Calculated properties

formula, system, method, Wiberg bond order from Sn to ammonia, lowest Wiberg bond order from Sn to water, highest Wiberg bond order from Sn to water
dication [Sn(NH3)2(H2O)2]²⁺ in water, "distorted seesaw, singlet", ωB97M-V/SMD//B3LYP-D4 with no outer waters, 0.48, 0.24, 0.25